Computed values

Zn4S2TeSe (P-4m2), 2 + 2 superlattice by DFT (PBEsol) → theoretical band gap 0.99 eV
Zr2TaNbN4 (Cm), superlattice, 1/1 stacking by AM05 → heat of formation -1.73 eV/atom